Calculations on an O atom (bonded to 2 Ga and 1 Zn; 3.25 Å from the defect) at an O vacancy holding one H (charge -1; as H on metal; the missing O was bonded to 1 In, 1 Ga and 2 Zn; nearest metals Ga at 1.2 Å, Ga at 1.7 Å, Ga at 2.8 Å, Zn at 3.0 Å and In at 3.3 Å) in a-InGaZnO4 model prepared by cooling at 3 K/ps with DFT-r2SCAN (remark: not checked against measurements; a learned potential made the glass; it may ionize in a larger cell; metals trap two of the electrons, and in HSE06 such forms are almost never as stable as charge +1; without the cell's charged background, about 0.2 eV higher per unit of positive charge; with the core hole its sign may differ) yield an initial-state O 1s core-level shift (CLS) from the mean O binding energy in the defect-free film of -0.42 eV and an O 1s BE shift (initial state only, same atom, defective minus pristine) of -0.45 eV.